Relaxed structures from a DFT study of Si on Hf's site near the interface of Hf0.5Zr0.5O2/SiO2 on Si(001)

They can include metastable forms and reference structures, such as a clean host or a free molecule. Learned potentials proposed many of the starting structures, and made any amorphous part.

A periodic cell (H4Hf17O130Si122Zr16), relaxed in r2SCAN:
289
Lattice="10.8885 0 0 0 10.8885 0 1.0861 -0.355 38.0228" pbc="T T T"
O 2.85 2.761 0.141
O 8.315 8.133 0.211
Si 4.025 3.89 0.298
Si 9.452 9.296 0.292
Si 1.593 1.756 0.415
Si 2.012 7.087 0.393
Si 4.115 9.423 0.424
Si 7.197 6.991 0.511
Si 7.503 1.822 0.593
Si 9.178 3.601 0.607
Si 2.833 0.084 1.614
Si 0.244 8.178 1.552
Si 8.482 0.048 1.737
Si 5.67 2.816 1.663
Si 3.028 5.495 1.734
Si 0.103 2.791 1.849
Si 8.313 5.409 1.803
Si 5.635 8.224 1.752
Si 4.272 1.408 2.981
Si 9.789 6.819 3.002
Si 1.537 9.561 2.998
Si 1.56 4.183 3.073
Si 4.348 6.832 3.136
Si 7.034 9.597 3.059
Si 9.792 1.324 3.199
Si 6.931 4.132 3.164
Si 5.63 0.055 4.388
Si 8.354 2.734 4.441
Si 2.93 2.766 4.379
Si 0.217 5.516 4.444
Si 2.916 8.219 4.386
Si 8.409 8.191 4.374
Si 0.266 -0.024 4.493
Si 5.652 5.495 4.538
Si 1.612 1.397 5.79
Si 6.987 1.39 5.78
Si 4.257 4.107 5.801
Si 9.736 4.118 5.776
Si 1.574 6.874 5.78
Si 7.064 6.861 5.808
Si 9.745 9.526 5.792
Si 4.288 9.568 5.765
Si 8.372 0.025 7.106
Si 0.218 2.754 7.129
Si 5.643 2.754 7.137
Si 2.919 5.502 7.128
Si 5.666 8.216 7.135
Si 2.955 0.041 7.161
Si 8.398 5.474 7.165
Si 0.213 8.187 7.16
Si 4.322 1.399 8.519
Si 9.721 1.388 8.475
Si 1.571 4.142 8.477
Si 7.004 4.106 8.498
Si 4.302 6.833 8.493
Si 9.753 6.835 8.531
Si 1.577 9.551 8.503
Si 7.039 9.572 8.489
Si 11.061 0.005 9.826
Si 2.963 2.813 9.819
Si 5.706 0.04 9.856
Si 8.351 2.732 9.852
Si 5.656 5.47 9.863
Si 11.111 5.468 9.87
Si 2.959 8.2 9.861
Si 8.374 8.205 9.865
Si 1.572 1.414 11.056
Si 9.696 4.119 11.18
Si 1.592 6.832 11.218
Si 7.003 6.846 11.215
Si 4.378 9.548 11.193
Si 7.026 1.375 11.28
Si 4.321 4.122 11.266
Si 9.706 9.562 11.258
Si 2.999 0.125 12.363
Si 11.068 2.691 12.414
Si 2.97 5.518 12.607
Si 8.365 5.505 12.563
Si 5.694 8.186 12.645
Si 11.111 8.194 12.561
Si 8.324 -0.02 12.69
Si 5.676 2.743 12.651
Si 1.532 4.05 13.722
Si 1.696 9.636 13.669
Si 4.277 1.331 13.938
Si 9.781 1.364 13.892
Si 9.745 6.856 13.949
Si 7.034 4.147 13.982
Si 4.27 6.897 14.057
Si 7.007 9.502 14.169
Si 0.546 0.188 15.071
Si 2.603 2.509 15.085
Si 10.952 5.216 15.078
Si 8.736 3.015 15.161
Si 3.277 8.769 15.155
Si 5.083 10.407 15.236
Si 5.878 5.733 15.323
Si 8.237 7.867 15.49
O 1.552 1.364 15.624
O 9.849 4.121 15.669
O 7.053 6.779 15.749
H 0.84 5.838 16.173
O 3.046 3.346 16.406
O 11.082 10.132 16.37
O 8.141 2.272 16.481
H 5.336 -0.062 16.645
O 2.432 8.598 16.579
O 5.253 5.269 16.749
O 8.851 8.085 17.008
Si 1.197 9.315 17.369
Si 7.933 2.673 18.032
Si 2.605 3.415 17.963
O 9.992 5.906 18.037
O 6.5 3.424 18.136
O 1.098 4.046 18.084
Si 5.379 4.592 18.204
Si 9.769 7.499 18.223
O 11.215 8.211 18.15
O 1.822 10.331 18.432
O 2.629 1.923 18.548
O 9.288 3.45 18.504
O 3.859 4.203 18.652
Si 10.525 4.505 18.674
O 7.741 1.322 18.866
O 5.981 5.581 19.34
Si 1.962 0.728 19.375
O 9.102 7.789 19.695
O 11.384 1.291 19.867
O 6.719 10.059 19.989
Si 7.585 0.519 20.245
O 10.77 4.738 20.251
O 9.13 0.244 20.745
O 2.831 0.312 20.655
Si 6.456 5.217 20.859
O 7.915 4.561 21.069
Si 10.452 1.059 21.153
Si 9.273 8.044 21.296
Hf 6.004 8.753 21.298
O 6.961 1.366 21.472
O 5.388 4.203 21.53
O 6.471 6.692 21.547
O 3.121 2.928 21.722
O 10.421 9.041 21.703
O 3.215 5.644 21.799
O 4.163 8.13 21.751
Zr 9.762 4.549 21.881
O 10.06 2.421 22.025
O 7.916 8.6 22.063
Si 3.917 4.23 22.17
O 9.416 6.652 22.167
O 11.376 0.391 22.348
O 1.632 7.721 22.256
Si 3.095 7.135 22.44
Hf 2.777 1.075 22.467
O 5.796 10.055 22.727
Zr 0.785 9.23 23.224
O 11.3 4.858 23.31
Hf 6.675 0.983 23.372
Zr 7.556 6.872 23.447
O 2.668 10.043 23.485
O 4.474 1.051 23.563
O 1.603 2.132 23.724
O 6.401 5.253 23.832
O 3.82 4.248 23.87
O 8.821 4.981 23.973
Hf 10.496 1.643 24.077
O 3.354 7.006 24.096
O 8.446 1.92 24.229
O 6.063 2.663 24.186
O 5.888 7.823 24.271
Zr 4.528 9.744 24.376
Hf 1.823 4.004 24.479
O 10.723 -0.184 24.824
Zr 10.384 6.113 24.842
O 11.527 7.874 24.794
O 8.814 7.601 24.884
Zr 7.475 3.801 25
Hf 5.022 6.049 25.049
O 6.355 -0.17 25.148
Zr 4.496 2.304 25.516
O 10.998 3.072 25.453
O 1.285 5.527 25.731
O 3.854 0.305 25.804
O 2.699 3.017 26.081
O 5.557 4.156 26.059
Hf 2.174 7.347 26.142
O 3.712 8.739 26.141
O 6.776 6.279 26.327
O 3.729 6.019 26.603
O 9.67 5.935 26.683
O 8.612 9.812 26.713
Hf 8.313 7.635 26.87
Hf 10.531 10.453 26.886
O 7.875 3.563 26.989
O 1.516 0.729 27.117
O 1.267 9.1 27.059
Zr 6.734 10.621 27.132
O 9.957 1.458 27.178
O 5.466 1.603 27.18
Hf 0.95 2.649 27.34
Zr 3.008 10.277 27.334
O 6.593 8.642 27.581
Zr 6.497 4.942 27.894
O 9.936 7.86 28.134
O 1.941 6.96 28.222
O 10.36 3.895 28.338
Hf 8.872 2.475 28.501
O 2.216 3.756 28.493
O 7.389 0.954 28.622
O 4.865 3.875 28.636
Zr 3.321 5.477 28.612
O 7.961 6.189 28.662
O 4.879 10.171 28.762
Hf 9.875 5.808 28.877
O 5.158 6.435 28.94
O 10.487 10.332 28.985
Zr 5.653 2.127 29.15
Zr 11.556 8.479 29.186
O 2.371 9.788 29.326
Hf 5.737 8.259 29.368
O 0.913 1.848 29.5
O 7.298 3.507 29.48
O 3.848 1.487 29.902
O 10.99 6.85 30.269
O 9.259 1.933 30.437
Hf 2.364 2.925 30.351
O 7.345 8.344 30.422
O 2.909 5.07 30.522
Hf 3.603 10.435 30.607
Zr 10.812 0.477 30.714
O 9.509 4.678 30.861
O 4.58 8.708 31
O 11.457 9.329 31.11
O 5.826 2.577 31.344
Zr 7.889 3.263 31.535
O 2.024 0.862 31.653
O 1.027 3.663 31.745
Si 7.638 8.466 32.002
Si 10.556 4.478 32.064
O 3.461 3.327 32.228
O 7.066 4.999 32.181
O 2.389 7.234 32.298
O 9.056 7.829 32.339
Hf 11.036 7.814 32.319
O 7.435 10.018 32.396
O 9.85 0.218 32.486
Si 4.841 2.607 32.633
Zr 2.498 5.185 32.581
O 7.715 1.746 32.8
O 11.208 5.77 32.776
O 6.43 7.651 32.827
O 3.16 9.847 32.761
O 4.308 1.091 32.977
Hf 4.031 7.977 33.035
Si 8.357 0.296 33.073
Si 2.77 0.495 33.083
O 4.705 5.972 33.051
O 9.732 3.576 33.173
Si 6.355 5.998 33.193
O 5.433 3.341 33.963
O 11.155 8.737 34.06
O 1.927 0.828 34.38
O 2.433 5.255 34.547
O 7.155 5.914 34.612
O 8.178 0.068 34.685
Si 9.953 3.446 34.832
O 3.397 7.68 34.896
O 11.489 2.909 35.166
O 8.773 2.509 35.38
O 3.467 2.586 35.423
O 9.593 4.925 35.369
O 9.249 7.485 35.375
Si 1.942 1.989 35.529
Si 5.092 2.843 35.492
Si 10.736 8.17 35.5
Si 8.459 6.087 35.58
Si 2.442 6.515 35.556
Si 7.771 1.261 35.694
O 6.163 1.61 35.669
O 11.823 7.029 35.867
O 5.421 3.868 36.717
O 10.791 9.272 36.719
O 1.864 1.287 36.988
O 2.893 5.942 37.007
O 7.847 6.015 37.083
O 8.13 0.796 37.188
H 5.851 9.632 37.234
H 10.743 3.669 37.299
O 4.112 7.937 37.976

A periodic cell (H8Hf33O260Si245Zr32), relaxed in HSE06:
578
Lattice="10.8885 10.8885 0 -10.8885 10.8885 0 1.0861 -0.355 38.0228" pbc="T T T"
O -2.558 8.109 0.231
O -8.025 13.607 0.155
O 2.865 13.612 0.173
O -2.558 18.995 0.229
Si -1.408 9.254 0.285
Si -6.848 14.728 0.297
Si 4.039 14.737 0.311
Si -1.417 20.148 0.285
Si 1.614 1.704 0.406
Si 2.023 7.037 0.395
Si -6.771 9.38 0.439
Si 4.113 9.382 0.437
Si 1.606 12.613 0.437
Si 2.016 17.934 0.389
Si -3.663 6.956 0.513
Si -3.671 17.85 0.517
Si -1.701 3.561 0.625
Si -3.369 12.671 0.578
Si 7.513 12.676 0.596
Si -1.703 14.455 0.625
Si 0.257 8.133 1.56
Si -8.047 10.934 1.632
Si 2.838 10.937 1.631
Si 0.252 19.028 1.56
Si 3.04 5.446 1.735
Si -2.397 10.896 1.724
Si 8.487 10.896 1.732
Si -5.206 13.656 1.662
Si 5.679 13.664 1.676
Si 3.03 16.344 1.736
Si 0.116 2.741 1.844
Si -2.561 5.372 1.818
Si -5.242 8.179 1.751
Si 5.642 8.185 1.755
Si -2.567 16.264 1.817
Si 0.107 13.647 1.865
Si -1.091 6.787 3.009
Si -9.354 9.53 3.007
Si 1.535 9.529 3.003
Si -6.61 12.262 2.986
Si 4.274 12.263 2.989
Si -1.096 17.677 3.008
Si 1.563 4.144 3.068
Si -6.542 6.799 3.136
Si 4.349 6.795 3.135
Si -3.85 9.564 3.05
Si 7.034 9.564 3.057
Si 1.559 15.044 3.078
Si -1.096 1.288 3.196
Si -3.958 4.103 3.169
Si -1.102 12.179 3.198
Si -3.961 14.987 3.163
Si -2.535 2.703 4.441
Si 0.22 5.478 4.444
Si -7.974 8.188 4.393
Si -2.479 8.161 4.373
Si 2.915 8.187 4.386
Si -5.254 10.91 4.387
Si 5.629 10.911 4.389
Si -7.956 13.623 4.382
Si -2.538 13.592 4.44
Si 2.926 13.624 4.381
Si -2.483 19.048 4.377
Si -5.244 5.464 4.541
Si -10.629 10.832 4.501
Si 0.261 10.832 4.493
Si -5.241 16.35 4.54
Si 0.214 16.373 4.45
Si -1.157 4.09 5.774
Si 4.251 4.082 5.804
Si -3.832 6.836 5.803
Si 1.57 6.845 5.777
Si -6.602 9.544 5.763
Si -1.15 9.499 5.79
Si 4.281 9.541 5.762
Si 6.979 12.25 5.779
Si -9.283 12.259 5.789
Si -3.907 12.251 5.781
Si 1.601 12.258 5.787
Si -1.16 14.978 5.776
Si 4.247 14.968 5.801
Si -3.833 17.72 5.808
Si 1.566 17.733 5.784
Si -1.155 20.384 5.797
Si 0.21 2.729 7.13
Si 2.91 5.478 7.132
Si -5.228 8.192 7.135
Si 5.655 8.189 7.136
Si -2.521 10.889 7.108
Si 8.355 10.883 7.112
Si -5.252 13.618 7.139
Si 0.208 13.614 7.131
Si 5.629 13.615 7.134
Si 2.906 16.358 7.135
Si -2.5 5.45 7.161
Si 0.206 8.162 7.158
Si -7.938 10.907 7.16
Si 2.944 10.904 7.157
Si -2.501 16.335 7.167
Si 0.201 19.044 7.165
Si -1.183 1.366 8.466
Si -3.903 4.087 8.485
Si 1.554 4.127 8.479
Si -6.6 6.811 8.483
Si -1.15 6.817 8.525
Si 4.288 6.815 8.494
Si -9.324 9.53 8.491
Si 1.562 9.534 8.499
Si 7.014 9.548 8.499
Si -3.857 9.551 8.489
Si -6.578 12.272 8.521
Si -1.179 12.255 8.478
Si 4.301 12.268 8.518
Si -3.896 14.973 8.501
Si 1.552 15.001 8.486
Si -1.154 17.695 8.537
Si 2.946 2.8 9.822
Si -7.944 8.181 9.848
Si 0.161 10.876 9.832
Si 11.044 10.87 9.812
Si 8.329 13.602 9.839
Si 2.941 13.671 9.834
Si -5.251 5.449 9.854
Si 5.639 5.45 9.863
Si 0.202 5.457 9.871
Si -2.523 8.185 9.87
Si 2.941 8.188 9.86
Si 8.347 8.175 9.873
Si -5.187 10.917 9.853
Si 5.675 10.914 9.864
Si -2.546 13.602 9.86
Si 0.2 16.326 9.88
Si 1.544 1.396 11.038
Si 1.549 12.276 11.082
Si -1.228 4.109 11.163
Si -3.909 6.826 11.2
Si 1.57 6.83 11.216
Si 6.972 6.819 11.226
Si -6.525 9.535 11.167
Si 4.338 9.543 11.203
Si 9.685 9.543 11.245
Si -1.212 14.981 11.205
Si 1.574 17.707 11.203
Si 4.301 4.114 11.27
Si -1.192 9.548 11.265
Si -3.873 12.253 11.286
Si 7.003 12.257 11.27
Si 4.302 14.996 11.261
Si -7.91 10.997 12.332
Si 0.139 2.674 12.381
Si 2.954 10.985 12.414
Si 0.164 13.554 12.447
Si 0.196 19.059 12.546
Si -2.563 5.482 12.559
Si 2.944 5.523 12.604
Si -5.21 8.185 12.616
Si 0.21 8.186 12.581
Si 5.657 8.183 12.636
Si -2.564 16.358 12.585
Si 2.952 16.405 12.595
Si -2.57 10.859 12.698
Si 8.302 10.857 12.67
Si -5.23 13.622 12.655
Si 5.663 13.631 12.652
Si -9.219 9.625 13.63
Si 1.488 4.043 13.669
Si 1.517 14.952 13.723
Si 1.652 9.617 13.758
Si -1.182 6.837 13.924
Si -6.643 12.205 13.908
Si -1.12 12.22 13.935
Si 4.263 12.228 13.934
Si 9.74 12.251 13.87
Si -1.175 17.726 13.936
Si -6.635 6.915 14.022
Si -3.897 15.008 14.028
Si 6.999 15.035 14.009
Si 4.219 6.933 14.059
Si -3.906 9.49 14.143
Si 6.983 9.495 14.137
Si 0.518 0.187 15.015
Si 2.559 2.506 15.026
Si 0.023 5.192 15.04
Si -7.646 8.768 15.12
Si 2.612 13.436 15.088
Si 0.015 16.083 15.077
Si -2.191 2.992 15.181
Si 3.271 8.81 15.236
Si -5.834 10.398 15.203
Si 5.09 10.427 15.225
Si 0.55 11.095 15.173
Si -2.188 13.855 15.204
Si -5.037 5.779 15.324
Si 5.823 5.766 15.305
Si -2.664 7.873 15.471
Si 8.204 7.866 15.461
O 1.514 1.364 15.576
O 1.551 12.308 15.595
O -1.066 4.099 15.653
O 7.032 6.771 15.719
O -1.079 14.983 15.668
O -3.835 6.785 15.777
H 0.819 5.824 16.113
H 0.779 16.706 16.178
O 2.988 3.39 16.323
O 0.149 21.003 16.295
O 3.023 14.225 16.446
O -2.722 13.084 16.548
O 8.123 13.14 16.518
O 2.388 19.473 16.537
O 0.321 10.303 16.59
H -5.574 10.814 16.611
H 5.381 10.848 16.625
O 5.126 5.415 16.734
O 2.517 8.741 16.723
O 5.144 16.269 16.732
O -1.992 8.166 16.953
O -2.087 18.992 16.981
Si 1.148 20.199 17.303
Si 1.299 9.434 17.569
Si 2.529 3.468 17.869
O -4.443 14.422 17.907
O 1.033 4.108 18.01
O -0.885 5.997 17.974
Si -3.039 13.63 18.037
Si 7.848 13.642 18.032
Si 2.551 14.329 17.989
O 6.431 14.421 18.015
O -0.947 16.828 18.041
Si 5.3 4.649 18.134
O 1.037 14.954 18.085
O 0.277 19.12 18.114
Si -1.1 7.586 18.193
O 0.349 8.299 18.213
Si 5.301 15.566 18.171
Si -1.173 18.421 18.201
O -9.131 10.359 18.34
O 2.506 1.973 18.428
O -1.695 3.564 18.47
O -1.684 14.393 18.516
O 3.792 4.214 18.587
Si -0.418 4.578 18.609
O 2.571 12.867 18.646
O 3.797 15.154 18.653
Si -0.422 15.425 18.674
O 1.945 10.332 18.751
O 7.573 12.398 18.999
O -3.412 12.449 19.058
Si -9.068 11.674 19.239
O 5.928 5.549 19.322
O -4.96 5.643 19.311
O -1.827 7.828 19.648
Si 2.006 11.714 19.608
O 0.345 1.315 19.722
O -1.848 18.743 19.664
O 6.615 10.145 20.019
O 0.482 12.153 19.996
O -0.175 4.782 20.184
O -0.188 15.643 20.247
O -4.309 10.274 20.268
Si 7.489 11.493 20.324
Si -3.404 11.612 20.417
O -8.222 11.341 20.541
O 9.053 11.125 20.651
O -1.861 11.259 20.715
Si -4.517 5.343 20.841
O 2.887 11.594 20.949
Si -4.534 16.102 20.855
Si -0.537 1.081 21.042
O -3.063 4.705 21.12
Si -1.548 8.052 21.239
Si -0.52 11.974 21.227
O -3.079 15.483 21.169
Hf 5.977 8.849 21.339
Si -1.688 18.958 21.267
O -5.647 15.039 21.435
O 6.333 6.708 21.512
O -4.505 6.829 21.523
O -0.362 9.019 21.542
O 5.285 15.2 21.492
Hf -4.738 8.936 21.619
O 3.299 5.805 21.728
O 6.979 12.212 21.66
O -3.921 12.443 21.732
O -0.543 19.924 21.72
Zr -1.161 4.546 21.81
O 3.436 16.938 21.772
O -0.877 2.452 21.906
Zr -1.149 15.414 21.895
O 4.148 8.291 21.991
O 2.628 3.282 22.051
O -1.442 6.646 22.094
O -6.639 8.591 22.117
O -2.84 8.611 22.121
O 7.834 8.613 22.058
O -0.848 13.363 22.055
O -1.55 17.541 22.085
O 0.365 0.419 22.243
Si 3.827 4.342 22.163
O 1.67 18.774 22.22
O 1.586 7.716 22.265
O 2.868 14.254 22.27
Si 3.919 15.468 22.284
Hf -8.303 11.966 22.38
Si 3.048 7.206 22.459
O 0.148 11.213 22.483
Si 3.149 18.339 22.512
O 5.404 10.324 22.614
O -6.431 12.37 22.591
Hf 3.179 12.031 22.865
Si -4.915 12.065 22.942
O -4.901 10.412 23.08
O 0.376 4.847 23.177
Zr 0.737 9.276 23.204
O 0.412 15.753 23.239
Zr 0.705 20.207 23.213
Zr -3.219 6.726 23.376
O 2.62 10.045 23.376
O -8.322 10.165 23.392
Zr -3.306 17.582 23.361
Hf 6.525 11.828 23.574
O 4.888 12.916 23.636
O 1.486 1.97 23.814
O 3.877 4.438 23.847
O -4.421 5.159 23.811
O 1.656 12.81 23.802
O -4.446 15.966 23.806
O 3.851 15.711 23.931
Hf -0.505 1.696 24.004
O -2.033 4.935 23.963
O 8.346 12.982 24.005
O -2.041 15.853 23.964
O 3.382 7.145 24.113
O 5.877 7.643 24.102
O -4.895 7.777 24.125
Hf -0.376 12.473 24.127
Hf 1.829 3.905 24.195
Zr 4.472 9.239 24.183
O 3.42 18.326 24.183
O -4.768 12.929 24.331
Hf 1.925 14.811 24.271
Zr -6.397 9.494 24.396
O -2.219 13.018 24.444
O 0.628 7.842 24.75
O 10.596 10.754 24.738
O 0.59 18.81 24.742
Zr -0.434 6.033 24.808
Zr -0.44 16.97 24.801
O -2.137 18.379 24.824
O -2.07 7.458 24.866
O 6.266 10.178 24.902
O -0.174 10.622 24.882
Zr -3.368 14.506 24.93
Hf 5.03 5.917 25.003
Zr 7.481 14.607 25.018
Hf 5.104 16.966 25.045
O -7.158 11.338 25.245
O 3.769 11.291 25.228
O 0.043 3.183 25.339
O 0.236 14.047 25.394
O 1.425 5.496 25.502
O 1.437 16.486 25.521
O 6.567 12.588 25.616
O -4.973 10.186 25.728
Zr -6.425 13.181 25.735
O 2.68 3.081 25.932
O 5.593 14.987 25.889
O 2.78 13.972 25.988
O -5.278 14.896 26.008
Hf 2.17 7.315 26.1
O 3.698 8.76 26.059
Zr 4.61 13.137 26.085
Hf 2.16 18.328 26.083
O -7.232 8.9 26.203
O -4.057 6.139 26.324
O 6.705 6.334 26.321
O 3.793 6.022 26.579
O 8.67 9.756 26.551
O 3.821 17.074 26.611
O -1.022 5.941 26.699
O -1.078 16.929 26.673
Hf 8.326 7.636 26.828
O -2.247 9.669 26.808
Hf 10.553 10.496 26.818
Zr 6.839 10.646 26.78
O 1.49 0.838 26.927
O -2.883 3.657 26.938
Hf -2.483 7.476 26.884
Hf -0.36 10.433 26.892
O -2.944 14.605 26.915
O 1.266 9.107 26.992
Zr 3.049 10.438 26.989
O 1.521 11.679 26.995
O 1.265 20.083 26.987
O -0.909 1.512 27.097
Zr -7.802 10.615 27.1
Hf 0.938 2.776 27.225
O -0.884 12.365 27.166
Hf 0.981 13.606 27.236
Zr -4.117 10.304 27.376
O 4.844 11.517 27.493
O -6.27 12.178 27.477
O 6.573 8.827 27.657
O -4.179 8.325 27.766
Zr 6.516 15.644 27.871
Zr -4.345 15.914 27.871
O 1.924 6.869 28.138
O 5.058 14.071 28.113
O 1.866 17.822 28.134
O -0.941 18.833 28.136
O -0.893 7.82 28.216
O -0.481 3.898 28.323
O 7.385 11.916 28.28
O -3.664 12.113 28.274
O -0.466 14.842 28.275
O 2.301 3.745 28.429
Hf -2.004 13.45 28.403
O 2.329 14.627 28.42
Hf 8.89 13.36 28.465
Zr 3.235 16.405 28.519
O 4.927 3.885 28.567
Zr 3.396 5.502 28.61
O -2.853 6.012 28.629
O -2.853 17.108 28.576
Hf -0.922 16.781 28.83
Hf -0.913 5.816 28.918
O 5.219 6.491 28.906
O 10.576 10.391 28.922
O 2.831 9.651 28.978
O -0.256 10.299 28.989
O 5.194 16.966 28.967
Zr 0.854 8.482 29.099
O -8.247 9.807 29.073
Zr 0.751 19.467 29.085
O -5.505 10.035 29.165
Zr -5.252 13.065 29.202
Zr 5.694 12.565 29.333
O 0.965 1.856 29.448
Hf -5.023 7.932 29.519
Hf 5.811 8.36 29.495
O 0.942 12.769 29.494
O 7.278 14.281 29.482
O -3.551 14.458 29.458
O 5.456 10.466 29.863
O -6.959 12.336 30.033
O 3.757 12.353 29.979
O 0.183 17.833 30.212
Hf 2.407 2.904 30.316
O 0.243 6.906 30.273
O -1.633 12.784 30.307
Hf 2.403 13.823 30.325
O 9.281 12.785 30.371
O 2.943 15.971 30.443
O 2.956 5.056 30.487
O -3.43 8.08 30.539
O 7.405 8.175 30.504
Hf -7.075 10.29 30.504
Hf 3.587 10.332 30.643
Zr 0.003 11.387 30.666
Zr 10.903 11.392 30.684
O -1.3 15.564 30.834
O -1.324 4.668 30.866
O -6.34 8.419 30.987
O 4.44 8.465 31.013
O 0.967 9.356 31.005
O 0.752 20.265 31.008
O -5.002 13.506 31.318
O 5.849 13.4 31.352
Zr 7.924 14.138 31.49
Zr -2.926 14.166 31.473
O 2.026 0.883 31.641
O 1.083 3.678 31.713
O 2.004 11.736 31.717
O 1.094 14.582 31.749
Si -0.273 4.485 32.07
Si -3.115 8.404 32.082
Si 7.734 8.413 32.061
Si -0.272 15.391 32.053
O 3.516 3.339 32.197
O -3.785 4.964 32.175
O 3.525 14.267 32.179
O -3.738 15.868 32.191
Hf 0.343 7.853 32.262
O -3.397 9.974 32.343
O 2.439 18.121 32.34
O -1.71 18.717 32.348
Hf 0.265 18.747 32.255
O 2.444 7.196 32.377
O -1.646 7.897 32.369
O 7.525 9.972 32.398
O -0.995 11.033 32.377
O 9.918 11.075 32.422
Zr 2.542 16.083 32.549
Zr 2.545 5.167 32.57
Si -6.001 13.506 32.609
Si 4.852 13.489 32.635
O 0.383 5.79 32.743
O -7.576 9.855 32.661
O -3.08 12.615 32.69
O 7.808 12.615 32.731
O 0.382 16.7 32.717
O 3.253 9.837 32.82
O -4.312 7.62 32.939
O 6.527 7.624 32.904
Si -2.476 11.16 32.996
Si 8.434 11.165 33.035
Si -8.042 11.378 33.002
O -6.518 12 32.959
O 4.289 12.016 33.035
O 4.784 5.949 33.055
Hf 4.113 7.947 33.066
Hf -6.797 7.959 33.072
Si 2.786 11.361 33.114
O 4.79 16.873 33.066
O -1.067 3.571 33.181
Si -4.451 5.96 33.225
Si 6.425 5.96 33.212
O -1.077 14.482 33.165
O -5.41 14.218 33.95
O 5.449 14.223 33.963
O 0.322 19.605 34.042
O 0.372 8.711 34.055
O 2.032 0.758 34.343
O 1.95 11.669 34.424
O 2.487 5.212 34.528
O 2.479 16.139 34.504
O -3.632 5.81 34.622
O -2.646 10.96 34.612
O -3.672 16.737 34.63
O 8.252 10.966 34.65
Si -0.85 3.409 34.834
Si -0.871 14.324 34.823
O 3.473 7.62 34.928
O 3.434 18.549 34.919
O 0.669 2.828 35.162
O 0.652 13.778 35.18
O -2.057 13.378 35.331
O 3.527 2.526 35.416
O -1.191 4.881 35.398
O -1.563 7.437 35.358
O 3.503 13.435 35.444
O 8.835 13.381 35.362
O -1.233 15.789 35.386
O -1.598 18.345 35.364
Si 2.014 1.904 35.503
Si -0.078 8.13 35.477
Si -5.745 13.69 35.471
Si 5.127 13.699 35.488
Si 2.472 17.377 35.542
Si -0.112 19.031 35.474
Si -2.335 6.034 35.587
Si 2.5 6.464 35.551
Si -3.052 12.132 35.647
O -4.658 12.47 35.619
O 6.222 12.485 35.632
Si 1.98 12.841 35.551
Si -2.374 16.943 35.588
Si 7.829 12.142 35.67
O 0.966 17.885 35.84
O 0.997 6.986 35.855
O -0.051 9.213 36.717
O -5.432 14.688 36.721
O 5.446 14.701 36.734
O -0.067 20.112 36.715
O 1.927 1.205 36.964
O 2.921 5.889 37.012
O 1.888 12.15 37.011
O 2.902 16.8 36.998
O -2.97 5.977 37.079
O -2.703 11.677 37.145
O -2.993 16.875 37.085
H -5.043 9.598 37.249
H 5.841 9.596 37.245
O 8.161 11.682 37.17
H -0.143 3.623 37.313
H -0.142 14.527 37.317
O -6.777 7.901 37.992
O 4.109 7.899 37.998
